clean TiN(100), MoO2Br2 adsorbed on a full inhibitor layer of bis(dimethylamino)dimethylsilane (bound by SiMe2(NMe2)2 → SiC4H12N* + C2H6N*; 1.1 per nm²), in-plane cell area 1.78 nm² by r²SCAN+rVV10 (remark: not checked against measurements) -> energy of molecular adsorption, with negative values meaning bound -4.10 eV
non-crystalline HfO2 with 6.7 surface OH groups per square nanometer, reaction [I]* + HfCl4 → Cl* + [I]HfCl3* at a full inhibitor layer of iodoethane (bound by EtI → C2H5* + I*; 1.7 per nm²), less one molecule per cell,, 1.19 nm² slab cell, gas phase at 10 Pa by transition-state theory on HSE06-D3(BJ)//r²SCAN+rVV10 (remark: not checked against measurements; in the adsorbed product the ligand only bridges to the surface; one patch of a glass that a learned potential made; the product can fall back, so it assumes a further step that takes 1 s; with estimated vibrations) -> log10(net TOF / s⁻¹) at 150 °C, without competing reactions -13.4, log10(net TOF / s⁻¹) at 250 °C, without competing reactions -8.3, log10(net TOF / s⁻¹) at 350 °C, without competing reactions -5.4